Computed values

| Compound | System | Functional | Remark | Shortest Ir–O bond length, q = -1 [Å] | Ir displacement from the ideal lattice site, charge state -1 [Å] | Shortest Ir–O bond length, q = -3 [Å] | Ir displacement from the ideal lattice site, charge state -3 [Å] |
|---|---|---|---|---|---|---|---|
| α-quartz GeO2 | point defect Ir(Ge) | HSE06 | this charge state isn't settled | 1.95 | 0.12 | 1.87 | 0.68 |